Crystal  System  Theory  Remark  Log10 of the rate constant of crossing the barrier in s⁻¹ (25 °C)  Log10 of the rate constant of crossing the barrier in s⁻¹ (250 °C)  Log10 of the rate constant of crossing the barrier in s⁻¹ (600 °C)
mono-H-terminated Si(111), one H per top-layer Si  etch step (*Si)Ge(OH)3 → *Si(OH) + Ge(OH)2(g) (Ge(OH)2 leaving), surface unit cell of 1.15 nm²  transition-state theory on ωB97M-V//r2SCAN+rVV10 with a CCSD(T) cluster correction  r2SCAN+rVV10 missed its lab check on barriers  -8.3  0.6  5.3